| formula | symmetry | method | average linear thermal expansivity at T = 300 K [ppm/K] | mean CLTE, 300 K to 1000 K [ppm/K] | fully quasi-harmonic thermal expansion coefficient at 300 K [ppm/K] | average Gruneisen parameter at 300 K | thermal pressure coefficient at 300 K [MPa/K] | zero-point volume expansion [% of volume] |
|---|---|---|---|---|---|---|---|---|
| hexagonal InGaO3 | P63/mmc | r2SCAN meta-GGA | 5.6 | 7.1 | 5.8 | 1.18 | 3.2 | 0.70 |